Within r2SCAN meta-GGA, GeSb2Se2Te2 (I-4m2) is found to have a heat of formation of -0.04 eV atom⁻¹.

Within GGA-PBEsol, LaGaO3 (P63/mmc) (at 3 GPa) is found to have a lattice parameter along the a axis of 3.754 Å, a length of lattice vector c of 11.22 Å, a density of 6.225 g/cm^3, an average nearest-neighbor distance of 2.004 Å and an average distance from the La site to its 6 nearest neighbors of 2.379 Å. As measured, LaGaO3 (perovskite, Pnma) at ambient pressure has a density of 7.208 g/cm³ (from unit-cell volume).

In2SeS (R3m) was studied in r²SCANh, where its computed minimum direct energy gap equals 1.376 eV.

CuPt-ordered Ga2PAs (R3m) was studied in GFN1-xTB (tight binding), where its lowest ω_opt(Γ) (< 0 if imaginary) equals 58.85 cm⁻¹.

Within GGA-PBEsol, delta-molybdenum mononitride (P6_3mc) (under biaxial strain of +2% in the (0001) plane) is found to have a density of states N(E) averaged over approximately EF ± 0.4 eV of 0.387 states/eV per atom, a strain energy Es of 14.17 meV per atom and an average in-plane stress (σxx + σyy)/2 (tensile > 0) of 11.57 GPa.

Within GGA-PBE, C1 Hf4 N1 Sn2 (P-3m1) (constrained to the Ti4Sn2CN lattice) is found to have a density of states N(E) averaged over approximately EF ± 0.2 eV of 0.290 states/eV per atom.

Within GGA-PBEsol, As2 Ga2 P1 Sb1 (Imm2) (remark: without LO-TO splitting) is found to have an ω_max(Γ) of 319 cm⁻¹.

half-Heusler NbCoSb (F-43m) (+2.4% biaxial strain in the (001) plane) was studied in PET-OMAD-S (machine-learned potential), where its mean atomic volume equals 17.6 A^3/atom.